cubic mercury indium selenide [Fd-3m] by r²SCAN+rVV10 => G-modulus 17 GPa, tensile modulus 46 GPa
forsterite (Mg2SiO4) [Pnma] by r2SCAN => E_f -3.09 eV per atom; vs measured: formation enthalpy = -2174 kJ/mol (298 K)
monoclinic Sc6GeSe5 [C2/m] by r2SCAN => calculated band-gap energy 0.00 eV
orthorhombic astatine monobromide [Pnma] by HSE06+D3 => calculated smallest direct band-gap energy Eg,dir 2.04 eV, theoretical density 6.74 g/cm3
rhombohedral K3C4S [R-3m] by r²SCAN+rVV10, from the optical spectrum => free-carrier plasma energy 2.49 eV
cubic Rb2Pt [Pn-3m] by r²SCAN+rVV10 => volume 57.8 Å³ per atom
Ba3Sc2IrO9 [Immm] by HSE06 => calculated band-gap energy 1.66 eV
monoclinic Hf2TiNb3O9N3 [P21], (11-3) facet by r2SCAN => surface formation energy 1.32 J/m²
monoclinic Cs6TlGaSb4 [P21/m] by r2SCAN => volume 50.8 Å³ per atom
monoclinic IrSbAs [P21/c], temperature: 300 by Boltzmann equation in r²SCAN+rVV10 => isotropic average of the lattice thermal conductivity tensor at 300 K (Boltzmann transport, r2SCAN meta-GGA) 25.72 W/(m·K), smallest principal value of the lattice thermal conductivity tensor at 300 K from the Boltzmann transport equation with r²SCAN 24.80 W/(m·K), κL,max/κL,min at 300 K (r2SCAN, BTE) 1.07, mean fractional phonon linewidth at T = 300 K from r²SCAN Boltzmann transport calculations 0.25 %, relative coherence contribution to the lattice thermal conductivity at 300 K (BTE, r2SCAN) 0.34 %
monoclinic Cs2GeSbS4I [P21] by HSE06 => calculated smallest direct band-gap energy Eg,dir 2.78 eV
cubic Lu2Ni2O7 [Fd-3m], temperature: 300, grain: 50 by r²SCAN+U => largest eigenvalue of κ_lat (r2SCAN+U, phonon BTE, T = 300 K) 8.64 W/(m·K), average lattice thermal conductivity of the isotopically pure crystal at 300 K (BTE, r2SCAN+U) 8.71 W/(m·K), relative weight of four-phonon processes in the scattering of heat-conducting phonons at 300 K (r2SCAN+U Boltzmann transport) 12.6 %, MFP above which phonons contribute half of κL at 300 K from the Boltzmann transport equation with r²SCAN+U 90.3 nm, lattice thermal conductivity along the a axis at 300 K from the Boltzmann transport equation with r2SCAN+U 8.64 W/(m·K), lattice thermal conductivity along the b axis at 300 K (BTE, r2SCAN+U) 8.64 W/(m·K)
orthorhombic BaCu2O4 [Pnma] by r²SCAN+U => volume 15.7 Å³ per atom
tetragonal LaYTi2O5S2 [I4mm] by HSE06 => calculated band-gap energy 1.93 eV
orthorhombic RuIr2ZnGa2Ge2 [Pnna] by r2SCAN => bulk modulus K 179 GPa
Hf6InSb [Pm-3], (211) surface by r2SCAN => surface formation energy 1.58 J/m²
monoclinic Ti4SnV2O15 [C2/c] by r²SCAN+U => bulk modulus K 172 GPa
AgUS3 [C2/m] by r2SCAN => volume 24.8 Å³ per atom
orthorhombic TiGeO4 [Cmmm] by r²SCAN, of the electrons alone, at long wavelengths => optical birefringence 0.267, index of refraction (n) 2.319
tetragonal cesium telluride [P42/mnm] by r2SCAN => theoretical density 2.97 g/cm3, energy relative to competing phases 121 meV atom⁻¹, E_coh per atom 2.33 eV per atom; vs measured: Cs2Te (Pnma): density = 4.3 g/cm³ (pycnometric)
cubic PtSiS [P213], (100) facet by r²SCAN+D4 => E_vac − E_VBM 5.64 eV
trigonal LiZr3Co3SnBi2 [P3m1] by HSE06 => calculated smallest direct band-gap energy Eg,dir 1.52 eV
cubic MgPdSn [F-43m], (211) facet by PBEsol => surface formation energy 1.11 J/m²
monoclinic Ba4Ca2NdAgHf8O24 [Pm] by r2SCAN => volume 13.8 Å³ per atom